compound; space group; case; functional; result
PdAuSb2; P-3m1; at 2 GPa; r²SCAN; "c13 78.14 GPa; c33 188.0 GPa; c44 18.36 GPa; Voigt-Reuss-Hill Poisson ratio ν_VRH 0.415; longitudinal acoustic velocity (polycrystalline average) 3.633 km s⁻¹; vt (polycrystal) 1.388 km s⁻¹"
CSe2; No. 33; -; r2SCAN+rVV10; "theoretical density 3.223 g/cm3; mean nearest-neighbour (NN) spacing 1.693 angstrom; cell parameter a 12.14 angstrom; b 4.073 angstrom; c-axis length 7.082 angstrom; d_min(C–any atom) 1.692 angstrom"